At the DFT-HSE06 level, interstitial hydrogen close to the interface between Al2O3 and In0.5Ga0.5As(110) (0.3 Å into the amorphous Al2O3 from interface 2, the lower (110) face of In0.5Ga0.5As against Al2O3, bonded to 1 As at charge +1, bonded to 1 As at charge -1) (remark: one site in one model; one charge is only metastable; this method missed its lab check) shows a Fermi level position above the In0.5Ga0.5As VBM where the stable charge state changes between +1 and 0 of 0.63 eV, an E_c − E(+1/0), In0.5Ga0.5As of -0.11 eV, a defect level (+1/0) above E_V of a-Al2O3 of 3.92 eV and a (+1/0) charge transition level below the CBM of amorphous Al2O3 of 1.51 eV.